DFT results

With r²SCAN+SOC, we obtain for a neutral indium vacancy defect (Vac_In) in In3RhIr2Mg3 (space group P-62m) (27-atom cell, from the pure elements) (remark: doubtful: it includes the strain energy of another functional's geometry) a defect formation energy of 2.01 eV.

With DFT-r2SCAN, we obtain for a neutral copper vacancy defect (Vac_Cu) in GaZnCu2Te4 (space group I-42m) (32-atom cell) an average displacement of first-nearest-neighbor atoms away from the defect site of -0.087 Å and a maximum host-atom displacement of 0.088 Å.